Calculated properties

P4Si2W(0001) slab in R3m, rhombohedral by r2SCAN meta-GGA => VBM depth below vacuum 5.2 eV
Ba4SbI5 in C2/m, (100) surface by r2SCAN meta-GGA => VBM depth below vacuum 4.2 eV